Simulation summary

RPBE + harmonic transition-state theory on rescaled rev-vdW-DF2 geometries and vibrations gives inward diffusion of N at the Si-terminated ZrSi2(021) surface (axes c < a < b, the most weakly bound atom of an adsorbed layer of 9.8 N atoms/nm² (6 per cell), with the others left on the surface, from its most stable site up to 2.58 Å deep to that 2.58 to 5.16 Å deep) (remark: not checked against measurements; the layer reconstructs the surface, and other reconstructions may be lower; metastable, as a structure with one of the layer's atoms under the surface lies lower) a log10 of the rate coefficient in 1/s at 200 °C of -10.8, a log10 of the rate coefficient in 1/s at 300 °C of -6.6 and a log10 of the rate coefficient in 1/s at 400 °C of -3.7.
r2SCAN ΔSCF predicts that C on O's site next to interstitial Li in monoclinic HfO2 (space group P21/c) (charge -1, on the O site with 4 Hf at 2.14 to 2.25 Å, atom: Hf with 6 O at 2.11 to 2.31 Å, 1 C at 2.13 Å and 1 Li at 2.40 Å, 2.1 Å from the defect) (remark: such values missed their lab check, which had only other elements; the frozen core may make Hf's shifts 10 to 20% too large) has a Hf 4f core-level shift relative to the perfect crystal of -1.24 eV, an initial-state component of the hafnium 4f XPS chemical shift, referenced to the defect-free host of -0.88 eV and a core-hole screening component of the hafnium 4f XPS chemical shift vs. the defect-free crystal of -0.36 eV.
transition-state theory on r2SCAN+rVV10 predicts that the etch step *TaO + *F → TaOF(g) (the Ta is an adatom, and takes F from the terrace) on F-covered Ta(110) (7.3 F atoms per nm² on the terrace) (surface unit cell of 1.23 nm²) (remark: not checked against measurements; the products lie above the transition state) has a log10(k/s⁻¹) for barrier crossing at 25 °C of 3.5, a log10(k/s⁻¹) for barrier crossing at 250 °C of 7.8 and a log10(k/s⁻¹) for barrier crossing at 600 °C of 10.1.
PBE0-D3(BJ)/SMD//B3LYP-D4 with no outer waters and a literature proton hydration energy gives the aqueous equilibrium [Y(C2H6O7P2)(H2O)7]⁺ ⇌ [Y(C2H5O7P2)(H2O)6] + H2O + H⁺ (ligand, in any protonation state: 1-hydroxyethane-1,1-diphosphonate) (remark: the same calculation in ωB97M-V/SMD missed its lab check; the method's mean absolute error on like measurements is 4.1 log units) an ionisation constant pKa at 25 °C of 4.0.
transition-state theory on RPBE with r2SCAN+rVV10's prefactor gives a single Cr adatom at an A step (with a square microfacet) of Al(111) (remark: the same calculation in r2SCAN+rVV10 missed its lab check on barriers) a Γ_edge per path for hops along the step foot at 25 °C of 2.5e+06 s⁻¹, a Γ_edge per path for hops along the step foot at 100 °C of 4.4e+07 s⁻¹, a Γ_edge per path for hops along the step foot at 250 °C of 1.2e+09 s⁻¹ and a Γ_edge per path for hops along the step foot at 400 °C of 7.2e+09 s⁻¹.
HSE06 ΔSCF on r2SCAN+rVV10 geometries predicts that a C atom (in C6H14N; bonded to H, N and 2 C; one of 2 alike) of the adsorbed product of the step SiH3(NiPr2) → SiH3* + NiPr2* on clean AlN(10-10) surface (adsorbed at a surface density of 1.08 × 10¹⁴ per cm²) (remark: its lab check passed, but had no case like this; the product may have lower forms) has a binding energy Eb of the carbon 1s level with respect to the vacuum level of the surface without adsorbates (calibrated to one measured line) of 290.65 eV.
r2SCAN+rVV10//rev-vdW-DF2 gives Ru(dmpd)2 adsorbed on Ru(10-15) precovered with 5.9 CO per nm² (1.69 nm² cell, dmpd: 2,4-dimethylpentadienyl) (remark: the same calculation in rev-vdW-DF2 missed its lab check on clean surfaces) an Ead (negative = bound) of -4.14 eV.
r2SCAN+rVV10 predicts that the band of the rock of CH3 bonded to Si (the highest in wavenumber of 3 such; 3 modes per cell) at the reacting site before the step O-SiMe3* + SiH2Cl2 → O-SiH2Cl* + SiMe3Cl (earlier: SiMe3(NMe2) binds at O-H and loses NMe2 as HNMe2) on α-cristobalite SiO2(101) with 4.9 single silanols per nm² (1.6 nm² cell) (remark: not checked against measurements) has an IR intensity per cell with the field normal to the surface of 36 km/mol.
r2SCAN+rVV10//rev-vdW-DF2 predicts that the reaction SiH2Cl2* → SiH2Cl* + Cl* on Si-terminated MnP-type RhSi(011) (axes b < a < c) precovered with 4.4 PF3 per nm² (1.58 nm² surface supercell) (remark: the same calculation in rev-vdW-DF2 missed its lab check on clean surfaces' barriers) has an intrinsic activation energy of the surface step, from the adsorbed reactant of 1.37 eV, a reverse reaction barrier with respect to separately adsorbed products of 2.05 eV and a transition-state energy relative to the gas-phase reactant of 1.02 eV.
LAK on r2SCAN geometries predicts that an In atom (bonded to 5 O at 2.05 to 2.38 Å) in amorphous In-Ga-O with In:Ga = 1:1 (undefected host, quenched structure no. 6) (remark: such values missed their lab check, which had only other elements; a learned potential made the glass) has an indium-115 quadrupolar coupling C_Q of -85 MHz.
ωB97M-V/C-PCM//B3LYP-D4 gives the aqueous cleavage of the Ge-O bond of Ge(OH)3-OSiH3 (a cluster model of SiGe's oxide) by H3PO4 (2 further explicit waters, etchant at 1 mol/L, an alternative to the lowest path found, associative path) (remark: this method missed its lab check) an overall free-energy barrier ΔG‡ (25 °C, largest climb from the reactants or any earlier minimum) of 55.8 kJ mol⁻¹.
PBEsol predicts that polar orthorhombic Hf0.5Zr0.5O2 (space group Pca2_1) with 6.25% of the cations replaced by Sr and 12.5% by Nb (zero external stress, one Hf13Zr13Nb4Sr2O64 SQS supercell, one domain, index 1 for the long axis and 3 for the polar axis, pointing along P relative to fluorite) (remark: not checked against measurements) has a piezoelectric strain constant d33 of -0.6 pm/V, a piezoelectric strain constant d31 of -4.6 pm/V, a piezoelectric strain constant d32 of -4.0 pm/V, a piezoelectric strain constant d15 of -2.1 pm/V, a piezoelectric strain constant d24 of 14.6 pm/V and a d33,f of a substrate-clamped film along the c axis of -3.23 pm/V.
CCSD(T) with a fixed core hole on r2SCAN+rVV10 geometries gives an F atom (bonded to Si; one of 2 alike) of gaseous silicon difluoride (SiF2) (molecule in vacuo) a F 1s BE shift (reference: F attached to H in HF vapor) of -1.08 eV.
DD-PBE0 on HSE06 geometries gives Ag_Si in zinc-blende Si0.5Ge0.5 (an ordered alloy, charge 0, spin 1/2, about Cs symmetry, nucleus: Si with 4 Ge at 2.40 to 2.42 Å, 2.4 Å from the atom with the most spin, mean of 2 alike) (remark: not the lowest state that a search found; not HSE06's ground state; may be spin-contaminated; sensitive to the k-mesh) an atomic spin population (Voronoi partitioning) of -0.004 electrons.
r2SCAN predicts that a pair of substitutional silver (replacing copper) and interstitial boron atoms in Cu (copper) (space group Fm-3m) (108-site supercell, pair separation 2.14 Å, 4 common host neighbors, B coordinated by 5 Cu) has a shortest B-Cu interatomic distance of 1.88 Å.
optB88-vdW//rev-vdW-DF2 gives single O atom on the Rh(111) surface bearing 1.9 CH3C5H4 per nm² (1.57 nm² surface supercell) (remark: the same calculation in rev-vdW-DF2 missed its lab check on clean surfaces) a ΔEf [H2O(g)/H2(g) reference] of 0.16 eV.